Simulation summary

[DFT-r2SCAN] GeSiTi2(010) surface (#12), 7.3 Å thick film: workfunction = 4.01 eV
[DFT-PBEsol] Ge2Si2TiZr (#5): min. internuclear distance = 2.616 Å
[PBE+D3(BJ)] Br6GeZn (#146), two-dimensional crystal, 2 layers thick (remark: doubtful: the reference from which the result counts may be unsound): ionization energy = 6.90 eV
[PET-OMat-S (machine-learned potential)] CGe7Si8 (#1), neutral silicon vacancy (site 3 of 4), supercell size: 32 atoms, reference: pure elements: defect formation enthalpy ΔHf = 2.38 eV
[DFT-PBEsol] Al2AsGa2N3 (#156) (remark: doubtful): electronic density of states near the Fermi level (within about 0.4 eV) = 0.167 states/eV per atom
[SCC-DFTB (tight binding)] fcc Ag(001) surface, 6.2 Å thick film: specific surface energy = 1.25 J m-2; vs observed: Ag (Fm-3m): mean surface energy 1.14 J/m² (crystal-vapour)
[DFT-PBE] 4H-Ge(0001) surface (#194), 19.7-Å-thick slab passivated with hydrogen: workfunction = 4.31 eV
[DFT-PBE] C3NbTaTi (#156), neutral titanium-on-niobium antisite defect, 24-site supercell: average displacement of first-nearest-neighbor atoms away from the defect site = -0.020 Å, displacement d_max of the most displaced host atom = 0.022 Å
[PW91] B2K3NbO12Ta2 (#38), neutral boron interstitial, supercell size: 40 atoms, reference: pure elements (remark: doubtful: it includes the strain energy of another functional's geometry): defect formation enthalpy ΔHf = 3.01 eV
[HSE06@PBE] Mg5O6Zn (#12): theoretical band gap = 5.32 eV
[DFT-HSE06] orthorhombic LiO5PTi, neutral oxygen vacancy (site 1 of 4), 32-site supercell: theoretical maximum gap around the Fermi energy = 3.648 eV, theoretical E_LUMO − E_HOMO = 3.648 eV
[PBE+D3(BJ)] LiAuI4 (P21/c), sheet, 1 layer: ionization energy = 6.05 eV
[PBE+D3(BJ)] BiSbSeTe2 (C2/m), sheet, 1 layer: ionization energy = 5.08 eV
[WC] inverse perovskite Ca3OPb (remark: doubtful): G_Hill = 46.00 GPa, Young's modulus (Voigt–Reuss–Hill average) = 109.4 GPa, second-order elastic constant C11 = 106.1 GPa, second-order elastic constant C12 = 34.89 GPa, second-order elastic constant C44 = 54.59 GPa, Poisson's ratio from the Hill-averaged bulk and shear moduli = 0.189
[WC] GaNi3 (#221): electronic density of states near the Fermi level (within about 0.2 eV) = 0.902 states/eV per atom, average band velocity magnitude at EF = 2.401 10⁵ m/s, spin polarization near EF = -41.19 %, maximum local spin moment = 0.278 Bohr magnetons
[DFT-r2SCAN] Na6OS5 (#157): formation energy per atom = -1.06 eV per atom
[HSE06@PBE] hexagonal CdS, tellurium-for-sulfur substitution, sublattice concentration 1/24: theoretical maximum gap around the Fermi energy = 2.063 eV, theoretical E_LUMO − E_HOMO = 2.063 eV; vs observed: undoped CdS (P63mc): band gap 2.42 eV (bulk)
[optB88-vdW] CdO3Sn(100) surface (#12), 17.4 Å thick film: EA = 6.32 eV
[DFT-PBEsol] AlGaRu2(110) surface (#123), 6.3 Å thick film: average distance from each atom to its closest neighbor = 2.551 Å, z_max − z_min of the slab's atomic positions = 4.407 Å, min. internuclear distance = 2.531 Å
[DFT (LDA)] hexagonal Na3Bi (P63/mmc), (10-10) surface, 4.7 Å film: ionization energy = 2.94 eV
[HSE03] ScAlN2 (Pmmm), neutral Sc vacancy, under +1.6% of biaxial strain in the (100) plane ({110} on the underlying cubic axes), 64-atom cell (remark: doubtful: the moment doesn't fit the electron count, so bands are partly filled on this k-mesh): theoretical maximum gap around the Fermi energy = 1.754 eV, theoretical E_LUMO − E_HOMO = 0.000 eV, total spin moment ms of the cell = 2.242 Bohr magnetons, maximum local spin moment = 0.280 Bohr magnetons
[DFT-PBEsol] BLaO3(010) surface (#62), 10.2 Å thick film: theoretical band gap = 3.71 eV
[DFT-PBEsol] Ru, (0001) slab, roughly 13 Å in thickness, outermost Ru sites occupied by Fe: electronic density of states near the Fermi level (within about 0.2 eV) = 1.375 states/eV per atom, spin polarization near EF = -34.85 %, maximum local spin moment = 2.550 Bohr magnetons
[DFT-PBE] TaVC (P3m1), neutral V interstitial, 27-atom cell: displacement d_max of the most displaced host atom = 1.873 Å
[DFT-r2SCAN] CuNi, (11-20) slab, ≈7-Å-thick layer, film plane {110} in the underlying cubic frame, outermost Cu exchanged for Ag: electronic density of states near the Fermi level (within about 0.2 eV) = 0.764 states/eV per atom, spin polarization near EF = -60.13 %, maximum local spin moment = 0.649 Bohr magnetons
[PET-MAD-S 1.6 (machine-learned potential)] NbW3 (Fm-3m): incompressibility = 202 GPa
[DFT (LDA)] ScCdInO4 (R3m), (11-20) surface, 3.5 Å film (remark: doubtful: it includes the strain energy of another functional's geometry): specific surface energy = 1.03 J m-2
[DFT-PBEsol] InScNP (R3m), neutral P vacancy, 28-atom cell: average displacement of first-nearest-neighbor atoms away from the defect site = -0.223 Å, displacement d_max of the most displaced host atom = 0.405 Å
[DFT-r2SCAN] NbSi2, (0001) slab, roughly 9 Å in thickness, outermost Nb sites occupied by Mo: workfunction = 4.40 eV
[DFT-r2SCAN] C2GeSi3(100) surface (#44), 9.6 Å thick film: theoretical Eg (direct) = 0.897 eV
[DFT-PBE] Al2PSb (P3m1): theoretical band gap = 0.24 eV
[DFT-HSE06] HfSSe (#156), two-dimensional crystal, 1-layer slab (remark: doubtful): ionization energy = 6.20 eV